First-principles data

Al6Ga8Zn (P-3, No. 147) by r²SCAN → DOS at E_F 0.30 per eV per atom
Dion–Jacobson Ca2KNb3O10 (P2_1/m, No. 11) by r2SCAN shifted to the HSE06 gap → refractive index at 589 nm for light polarized along a 2.07, n (E ∥ b, λ = 589 nm) 2.08, index of refraction at 589 nm for light polarized perpendicular to the ab-plane 2.12
CaMn2P2 (P-3m1, No. 164) by r²SCAN → pressure coefficient of the band gap dE_g/dP -32.5 meV/GPa, computed change in band gap per unit volumetric strain 2.10 eV, computed rate of change of the minimum vertical gap with the natural logarithm of volume 2.10 eV, d(log moment)/d(log volume) 0.43, bulk modulus under hydrostatic loading 64.5 GPa
H7Mg3Tc (P6_3/mmc, No. 194) by r²SCAN → ratio of bulk modulus to shear modulus 1.36, v_l 6.83 km/s, transverse speed of sound 4.16 km/s, Debye-averaged speed of sound 4.59 km/s, Debye temperature θ_D 645 K, minimum phonon thermal conductivity 1.9 W m⁻¹ K⁻¹
Ag3PS3 (R3c) by r²SCAN → ρ_calc 5.05 g/cm³
AuNNp (P4/nmm, No. 129) by r²SCAN → mean Bader charge on gold atoms -0.59 e, mean Bader charge on neptunium atoms 2.05 e, mean Bader charge on nitrogen atoms -1.46 e
Li4MnO6Ta (C2, No. 5) by r2SCAN+U shifted to the HSE06 gap → principal refractive index at 589 nm (axis inclined 36° to c) 1.93, n (E ∥ b, λ = 589 nm) 1.98, real part of the refractive index at 589 nm with the electric field 18° off the a axis 2.11
AsBa2MgP (Cmc2_1, No. 36) by r2SCAN+rVV10 → ratio of bulk modulus to shear modulus 1.64, v_l 4.13 km/s, transverse speed of sound 2.39 km/s, Debye-averaged speed of sound 2.66 km/s, Debye temperature θ_D 251 K, minimum phonon thermal conductivity 0.50 W m⁻¹ K⁻¹